Calculated properties

formula & space group & system & functional & result \\
\hline
Ru & P63/mmc & Mn-C pair (Mn on Ru's site and interstitial C), 96-site supercell, 3.34 Å apart, sharing 3 host neighbours, C beside 6 Ru & r2SCAN meta-GGA & change in relaxation volume upon pair formation 0.0 Å3; largest shift in position of any host atom 0.11 Å; q$_{Bader}$(Mn) 0.70 e; shortest Mn-Ru interatomic distance 2.62 Å; off-center displacement of Mn 0.04 Å; q$_{Bader}$(C) -0.84 e \\
cubic Cu (copper) & Fm$\bar{3}$m, No. 225 & Zn_Cu-H_i pair, 108-site supercell, pair separation 2.03 Å, 4 common host neighbors, H coordinated by 5 Cu & r2SCAN meta-GGA & change in relaxation volume upon pair formation 0.1 Å3; largest shift in position of any host atom 0.08 Å; q$_{Bader}$(Zn) 0.32 e; shortest Zn-Cu interatomic distance 2.50 Å; off-center displacement of Zn 0.09 Å; q$_{Bader}$(H) -0.29 e \\